{"compound": "amorphous HfO2 with 6.7 OH per nm²", "system": "reaction O-H* + ZnEt2 → O-ZnEt* + C2H6 (first ligand exchange), 1.19 nm² cell", "method": "transition-state theory on rev-vdW-DF2//r2SCAN+rVV10", "remark": "r2SCAN+rVV10 missed its lab check on barriers; one patch of a glass that a learned potential made", "log10 of the rate in s⁻¹ per unoccupied site for gas-phase reactant at 1 Torr crossing the barrier at 100 °C": 2.9, "log10 of the rate in s⁻¹ per unoccupied site for gas-phase reactant at 1 Torr crossing the barrier at 200 °C": 2.2, "log10 of the rate in s⁻¹ per unoccupied site for gas-phase reactant at 1 Torr crossing the barrier at 300 °C": 1.8, "log10 of the rate in s⁻¹ per unoccupied site for gas-phase reactant at 1 Torr crossing the barrier at 400 °C": 1.6, "log10 of the rate constant in s⁻¹ from the adsorbed state at 100 °C": 6.2, "log10 of the rate constant in s⁻¹ from the adsorbed state at 200 °C": 7.5}
{"compound": "amorphous SiO2 with 1.4 × 10¹⁴ free OH groups/cm²", "system": "etch step (*O)3Si(OH) + HCl(g) → (*O)3SiCl + H2O(g) (HCl replacing OH), Si site, reactant r(Si-O) = 1.62, 1.64, 1.64, 1.66 Å, rupture of the 1.62 Å bond, A_cell = 1.45 nm²", "method": "transition-state theory on HSE06-D3(BJ)//r2SCAN+rVV10 with a ωB97M-V cluster correction", "remark": "r2SCAN+rVV10 missed its lab check on barriers; one patch of a glass that a learned potential made; one site of one small amorphous model; other bonds change too; the surface is metastable, as it has a lower form", "log10 of the forward rate per vacant site (s⁻¹) from the gas at a reactant partial pressure of 1 Torr and 25 °C": -14.0, "log10 of the forward rate per vacant site (s⁻¹) from the gas at a reactant partial pressure of 1 Torr and 250 °C": -7.2, "log10 of the rate constant in s⁻¹ for reaction from the adsorbed state at 25 °C": -10.3, "log10 of the rate constant in s⁻¹ for reaction from the adsorbed state at 250 °C": -0.8}